{"formula": "clean (0001) surface of titanium", "case": "surface Ti atom (bonded to 9 Ti, and to 3 C of the adsorbate; 0.2 Å above the adsorbate-free surface's top heavy atom) beside reacted acetylacetone (enol) (split into C5H7O (on Ti), O (on Ti) and H (on Ti)), coverage = 0.84/nm2", "xc": "RPBE ΔSCF on r2SCAN+rVV10 geometries", "remark": "its lab check passed, but had no case like this; other products may be lower", "Ti 2p3/2 binding energy (referenced to the Fermi level, calibrated to one measured line) [eV]": 453.75, "XPS chemical shift of Ti 2p3/2 from the substrate component [eV]": 0.01}
{"formula": "anatase TiO2(101) fluorinated to 5.2 terminal and 5.2 bridging F per nm²", "case": "surface Ti atom (bonded to 4 O and F, and to I of the adsorbate; 1.7 Å below the adsorbate-free surface's top heavy atom) beside reacted SiH2I2 (split into FH2ISi (with F from the slab, with no bond to the surface) and I (on Ti)), coverage = 0.86/nm2", "xc": "HSE06 ΔSCF on r2SCAN+rVV10 geometries", "remark": "its lab check passed, but had no case like this; its calibration, in a metal, may not carry over; other products may be lower; less sure, as electrons probably drifted into a level that the hole pulls down; less sure for a transition metal in a compound", "Ti 2p3/2 BE (vs. E_vac of the adsorbate-free surface, one-point calibration to experiment) [eV]": 465.04}
{"formula": "monoclinic HfO2(001) between Ti3AlC(001) electrodes", "case": "Ti atom (bonded to 1 C at 2.08 Å, 4 Al at 2.77 to 2.92 Å and 4 Ti at 2.88 to 2.98 Å; 3.3 Å from the defect's centre; 4.1 Å into the electrode from the electrode's outer plane) at Cl on C's site (0.8 Å into the electrode from the electrode's outer plane) in a stack", "xc": "r2SCAN ΔSCF", "remark": "atoms' shifts narrowly missed their lab check; one small model of the interface; includes a wider rearrangement of the stack; the stack's own moments are left out", "Ti 2p3/2 BE (vs. EF, calibrated to one measured line) [eV]": 454.06, "Ti 2p core-electron binding energy (CEBE) minus its mean inside the electrode without the defect [eV]": -0.12}
{"formula": "clean (001)-oriented C54 TiSi2 surface", "case": "surface Ti atom (bonded to 8 Si, and to I of the adsorbate; level with the adsorbate-free surface's top heavy atom; one of 2 alike) beside intact adsorbed TiI4, coverage = 0.64/nm2", "xc": "PBEsol ΔSCF on r2SCAN+rVV10 geometries", "remark": "its lab check passed, but had no case like this; the thin slab distorts; the surface is metastable, as it has a lower form; partly dissociated, with a bond stretched by over 18%; its calibration, in a metal, may not carry over", "Ti 2p3/2 binding energy (referenced to the Fermi level, calibrated to one measured line) [eV]": 453.94}
{"formula": "bare Cu(111)", "case": "Ti atom (in C4H12N2Ti; bonded to 2 N, and to 4 Cu of the surface) of the adsorbed product of the step Ti(NMe2)3* → Ti(NMe2)2* + NMe2* (earlier: Ti(NMe2)4 dissociates at its bond to NMe2), coverage 1.14 per nm²", "xc": "r2SCAN ΔSCF on r2SCAN+rVV10 geometries", "remark": "its lab check passed, but had no case like this; its calibration, in a metal, may not carry over; the product may have lower forms; less sure for a transition metal in a compound", "Ti 2p3/2 binding energy (referenced to the Fermi level, calibrated to one measured line) [eV]": 454.77}